DFT results

## α-gallium oxide (R$\bar{3}$c, rhombohedral), silicon at the oxygen position
r2SCAN meta-GGA results
remark: may be far off, from a poor partition
Bader charge of the Si atom (defect charge +4): 3.32 e